PH4Br (P4/nmm): calculated and measured properties

Density. Calculations give 2.48 g/cm³ with r2SCAN+D4, 2.432 g/cm³ with HSE06+D3 and 2.5 g/cm³ with r2SCAN+rVV10. In the lab it is 2.38 g/cm³.

Lattice constant c. Calculations give 4.348 Å with r2SCAN+D3(BJ) and 4.355 Å with HSE06+D3. Measurements give 4.378 Å (tetragonal).

Lattice constant a. Calculations give 5.925 Å with r2SCAN+D3(BJ) and 6.004 Å with HSE06+D3. Experiment gives 6.042 Å (tetragonal).

Formation energy. Calculations give -0.222 eV/atom with r2SCAN+D4, -0.21 eV/atom with the RPA on formation and cohesion (on r2SCAN's orbitals) and -0.229 eV/atom with r2SCAN+rVV10. In the lab it is -127.6 kJ/mol, or -0.2204 eV/atom (formation enthalpy, 298 K), -128 kJ/mol, or -0.221 eV/atom (formation enthalpy), -30.5 kcal/mol, or -0.22 eV/atom (formation enthalpy, relative to white phosphorus) and -29.5 kcal/mol, or -0.213 eV/atom (formation enthalpy, relative to white phosphorus).